Simulation summary

Al2 Ge1 O7 Si1 (space group Cc), neutral vacancy on the O sublattice (site 4 of 7), 44 atoms/cell / r²SCAN / theoretical maximum bandgap in the neighbourhood of the Fermi energy 4.401 eV / theoretical energy gap between occupied and unoccupied states 4.401 eV
Cd5 Mg1 Te6 (space group P-4m2), P substitutional on Te (site 1 of 3), 1/12 substitution / HSE06 / theoretical maximum bandgap in the neighbourhood of the Fermi energy 1.572 eV / theoretical energy gap between occupied and unoccupied states 0.000 eV
rock-salt magnesium oxide, Re substitutional on Mg, 1/27 substitution / PBEsol / theoretical maximum bandgap in the neighbourhood of the Fermi energy 3.325 eV / theoretical energy gap between occupied and unoccupied states 0.000 eV [experiment: undoped MgO (cubic, Fm-3m): band gap 7.5 eV]
Hg4 Mg1 Se1 Te4 (space group Imm2), neutral vacancy on the Te sublattice (site 3 of 4), 30 atoms/cell / r²SCAN / theoretical maximum bandgap in the neighbourhood of the Fermi energy 0.666 eV / theoretical energy gap between occupied and unoccupied states 0.666 eV
Al2 As1 In2 P3 (space group Cmm2), Fe substitutional on Al, 1/8 substitution / r²SCANh / theoretical maximum bandgap in the neighbourhood of the Fermi energy 1.292 eV / theoretical energy gap between occupied and unoccupied states 1.292 eV / net spin magnetic moment per cell 5 Bohr magnetons / largest local magnetic moment (spin contribution) 3.750 Bohr magnetons
Cd2 Mg2 S5 Zn1 (space group Cm), Cu substitutional on Zn, 1/5 substitution / B3PW91 / theoretical maximum bandgap in the neighbourhood of the Fermi energy 1.688 eV / theoretical energy gap between occupied and unoccupied states 1.613 eV / net spin magnetic moment per cell 1 Bohr magnetons / largest local magnetic moment (spin contribution) 0.504 Bohr magnetons
SnGe3SeTe3 (space group Pm) / HSE06 / theoretical maximum bandgap in the neighbourhood of the Fermi energy 0.662 eV / theoretical energy gap between occupied and unoccupied states 0.662 eV
Al2BAs3 (space group I-4m2) / PBE0 / theoretical maximum bandgap in the neighbourhood of the Fermi energy 2.193 eV / theoretical energy gap between occupied and unoccupied states 2.193 eV